Simulation summary

the HfN/HfO2/SiO2 heterostructure (t_HfO2 = 1.8 nm, t_SiO2 = 0.7 nm) whose cap, oxygen and contact planes respectively contain 1 Zr, 3 vacant site(s) and 4 vacant site(s) was studied in VASP (PBE), where its threshold voltage equals -0.147 V, its log10 of the gate leakage equals -2.00 A/cm², its channel charge equals 13.6 10¹²/cm² and its effective work function equals 4.06 eV.

TiC/HfO2 (2.1 nm)/SiO2 (0.5 nm) with 3 C in the oxygen plane and 4 Hf in the contact plane was studied in our DFT code (LDA), where its threshold voltage equals 0.566 V, its log10 of the gate leakage equals -5.57 A/cm², its channel charge equals 2.16 10¹²/cm², its effective work function equals 4.77 eV and its work of separation equals 9.29 J/m².

TiN/HfO2 (1.4 nm)/SiO2 (1 nm) gate stack with 2 N in the oxygen plane and 2 B in the second plane was studied in our DFT code (LDA), where its threshold voltage equals -0.0320 V, its log10 of the gate leakage equals -2.57 A/cm², its channel charge equals 9.74 10¹²/cm², its effective work function equals 4.18 eV and its work of separation equals 6.39 J/m².